Simulation summary

| Formula | Space group | Case | Functional | Remark | Result |
|---|---|---|---|---|---|
| Ru-Co-Ni compound Ru5CoNi2 | No. 139 | - | r²SCAN | - | mean atomic volume 13 Å^3/atom |
| CTe2 | No. 136 | - | MN12-SX | - | theoretical band gap 1.3 eV |
| SrLaPSe | R3m | - | MACE-MPA-0+D3(BJ) (machine-learned potential) | - | formation energy -1.8 eV atom⁻¹ |
| Mn-Au-In compound MnAu2In | No. 47 | - | GGA-PBEsol | - | mean atomic volume 17 Å^3/atom |
| magnesium beryllium lead phosphide (MgBePb2P4) | No. 82 | - | MS0 | - | mean atomic volume 23 Å^3/atom |
| chromium cobalt palladium nitride (CrCo2PdN) | No. 123 | +2.4% uniaxial strain parallel to [001] | LAK | - | density of states within about 0.2 eV of the Fermi energy 0.483 states/eV per atom; spin polarisation in the vicinity of the Fermi level 15.47 %; largest atomic spin magnetic moment 3.258 μ_B; strain energy 3.185 meV atom⁻¹; stress along the uniaxial loading direction (positive for tension) 4.017 GPa |
| Ta-Nb-W compound TaNbW2 | No. 47 | - | SevenNet-0 (machine-learned potential) | - | compression modulus 252 GPa |
| magnesium lead sulfide (Mg2PbS3) | No. 164 | - | r²SCAN | - | hole conductivity effective mass (directional harmonic mean) 0.422 m₀ |
| Ba6Bi3N2 | I4/mmm | - | MACE-MPA-0 (machine-learned potential) | - | Hill-averaged shear modulus GH 11.68 GPa; VRH Young's modulus 28.26 GPa; C11 31.81 GPa; C12 15.39 GPa; C13 7.02 GPa; C33 26.22 GPa |
| tin silicide (SnSi5) | No. 156 | - | GFN1-xTB (tight binding) | - | mean atomic volume 24 Å^3/atom |
| Zr2Hf2SSe7 | No. 156 | (0001)-plane biaxial strain: +1.5% | r2SCAN+rVV10 | - | mean atomic volume 26 Å^3/atom |
| cesium scandium selenide (CsScSe2) | No. 15 | - | SevenNet-l3i5+D3(BJ) (machine-learned potential) | - | mean atomic volume 38 Å^3/atom |
| CuBaPTe4 | No. 82 | - | GGA-PBEsol | - | formation energy -0.4 eV atom⁻¹ |
| Mn-Fe-Pd-Pt compound MnFe2PdPt2 | No. 99 | - | PBEsol+SOC | not the ground state | magnetic moment per atom 1.8 μB per atom |
| Sc-Ir-Co compound Sc4IrCo | No. 123 | - | TPSS | - | mean atomic volume 19 Å^3/atom |
| MgZn2HgSe4 | Fmm2 | - | r²SCAN | - | theoretical band gap 1.4 eV |
| TlCrIO6 | C2 | spins parallel | MGGAC | - | magnetic moment per atom 0.2 μB per atom |
| LiNaK4B2P4 | No. 8 | - | HSE | - | theoretical direct band gap 2.647 eV; median optical transition energy 5.067 eV |
| Sc2CrCu9 | P4/mmm | on the lattice of Sc2CrNi9 | GGA-PBEsol | - | average nearest-neighbour interatomic distance 2.509 Å; avg. NN distance at the Cu site (12 neighbors) 2.543 Å |
| B2Al4N5As | No. 156 | - | r²SCAN | - | theoretical band gap 0.0 eV |
| Al5P3As2 | No. 5 | - | GGA-PBEsol | - | aggregate compressional wave velocity VP 6.874 km/s; aggregate shear-wave velocity VS 3.839 km/s; Debye temperature from elastic wave velocities 458.3 K |
| Ba2Pd3O5 | Cmmm | at 15 GPa | r²SCAN | - | mean atomic volume 14 Å^3/atom |
| Ge3Sn3Si2 | No. 8 | (001)-plane biaxial strain: +1.5% | HSE | - | theoretical band gap 0.6 eV |
| potassium titanium bromide (K2TiBr6) | No. 87 | - | HSE | - | theoretical direct band gap 2.833 eV; median optical transition energy 8.146 eV |
| Fe-Co-Pt-Ni compound FeCoPtNi | No. 47 | (001)-plane biaxial strain: -1% | PET-OMat-S (machine-learned potential) | - | mean atomic volume 12 Å^3/atom |
| Sb2B2PAs3 | No. 8 | - | r²SCAN | - | ρ 5.118 g/cm³; average nearest-neighbour interatomic distance 2.168 Å; a-axis lattice constant 12.31 Å; b-axis lattice constant 3.358 Å; lattice parameter c 8.615 Å; ∠(a, c) of the conventional cell 108.5 ° |
| Ta-Nb-Au-Zn compound TaNbAu6Zn4 | No. 123 | - | GGA-PBEsol | - | density of states within about 0.4 eV of the Fermi energy 0.407 states/eV per atom |
| Mo-Pd compound MoPd7 | No. 139 | (100)-plane biaxial strain: -2.25% | GFN1-xTB (tight binding) | - | strain energy 8.221 meV atom⁻¹; average in-plane normal stress (+ tensile, − compressive) -4.002 GPa |
| strontium lithium phosphide (SrLiP) | No. 194 | - | HSE | doubtful: it includes the strain energy of another functional's geometry | formation energy -1.1 eV atom⁻¹ |
| Ru-Rh-Ni compound RuRh4Ni5 | No. 156 | - | TM | - | magnetic moment per atom 0.4 μB per atom |
| pyrite-type MnTe2 | Pa-3 | - | LDA | - | magnetic moment per atom 1.4 μB per atom |
| Ge2Bi2S2Te3 | No. 160 | (0001)-plane biaxial strain: +0.8% | r2SCAN+rVV10 | - | average electron effective mass 0.23 m₀ |